Ba3ZnO (Pm-3m) / r²SCAN (remark: without LO-TO splitting) / top optical phonon 157 cm⁻¹
rhombohedral Sn2Te3 (R-3m) / SCAN+rVV10 / density of states within about 0.2 eV of the Fermi level 0.483 states/eV per atom
rhombohedral ordered TiPdGe0.5Si0.5 (R3m), +2.4% biaxial strain in the (0001) plane, other dimensions held / r²SCAN / theoretical band gap 0.65 eV
Ti4Si3Ge (Cm) / r²SCAN / volume 15.0 Å³ per atom